DFT results

r2SCAN+rVV10 predicts that H2S adsorbed on α-cristobalite SiO2(101) with 4.9 NH2 per nm² (coverage 0.61 per nm², intact) (remark: the surface is metastable, as it has a lower form) has a shortest donor-H-to-acceptor distance in S-H···N hydrogen bonds from the adsorbate of 2.23 Å and a largest Δd(S-H) on adsorption of 0.017 Å.